Q: What does SOGGA give for HgSn2ZnTe4 [C2/m]?
A: The formation energy is -0.20 eV/atom.

Task: estimate the DFT-HSE06 result for Fr2CsCuF6 [Fm-3m].
Answer: formation energy -2.35 eV/atom

Q: What does PET-OMat-S (machine-learned potential) give for MgTl2Cl4 [C2/m]?
A: The formation energy is -1.53 eV/atom.

Task: estimate the WC result for KAlH2 [Cmcm].
Answer: formation energy -0.26 eV/atom